Computed values

Q: What does r²SCAN give for Tm₃Pd₃Ga₈ (Immm, #71)?
A: The bulk modulus B0 is 106 GPa.

Task: estimate the HSE result for Ba₃GeO₅ (P4/ncc, #130).
Answer: computed minimum vertical gap between the valence and conduction bands 4.73 eV, bandgap calculated with spin–orbit coupling (SOC) 4.72 eV, ρ 5.89 g/cc and ΔE vs. competing phases -7 meV per atom
Experiment gives Ba3GeO5 (tetragonal) a density of 5.79 g/cm³.

Q: What does HSE give for Ba₃ScHfZrO₈F (Amm2, #38)?
A: The total magnetic moment per atom is 0.00 μB/atom.

Task: estimate the r²SCAN result for the (201) surface of RuSO4 (Cmcm).
Answer: surface energy per unit area 0.47 J/m²

Q: What does r²SCAN give for the (001) surface of KHf₄Nb₂N₉ (C2, #5)?
A: The surface energy per unit area is 0.30 J/m².

Q: What does r2SCAN+rVV10 give for Mg₃Si₂Te₆ (P3̄1c, #163)?
A: The shear modulus of elasticity is 23 GPa and the Young's modulus (Y) is 57 GPa.

Task: estimate the DFT-LDA result for LaAg₃₅ (P6̄m2, #187).
Answer: total magnetic moment per atom 0.00 μB/atom

Q: What does r²SCAN give for a neutral Pb-site vacancy (VPb) in Ba₂Au₇Pb₁₂ (P3̄, #147)?
A: The M_tot(with vacancy) − M_tot(pristine) is 0.00 μ_B.

Task: estimate the HSE result for Sr₉Pb₃Ir₈O₃₆ (R32, #155).
Answer: ρ 6.51 g/cc and ΔE vs. competing phases 60 meV per atom

Q: What does GGA-PBEsol give for HgIn₂SnP₄ (I4̄, #82)?
A: The atomic volume is 25.2 Å³/atom.

Task: estimate the r²SCAN result for Ti₂RuSn (F4̄3m, #216).
Answer: ρ 7.96 g/cc, ΔE vs. competing phases 148 meV per atom, cohesive energy (E_coh) 5.19 eV per atom and DOS at the Fermi level 0.48 per eV per atom

Task: estimate the r²SCAN result for Zn₂TeO₄F₂ (P4₂/mnm, #136).
Answer: formation energy per atom -1.62 eV per atom

Task: estimate the r²SCAN result for the (130) surface of Zr6Ni7Sn6 (C222).
Answer: surface energy per unit area 1.89 J/m²

Task: estimate the r2SCAN+rVV10 result for Cd₆SnSe₈ (F4̄3m, #216).
Answer: shear modulus of elasticity 13 GPa and Young's modulus (Y) 36 GPa

Q: What does HSE give for Al₅O₆(AsO₄) (P1̄, #2)?
A: The computed minimum vertical gap between the valence and conduction bands is 5.32 eV.

Task: estimate the r2SCAN+rVV10 result for the (112̄3) surface of CuPt-ordered GaSb₀.₅As₀.₅.
Answer: surface energy per unit area 0.74 J/m²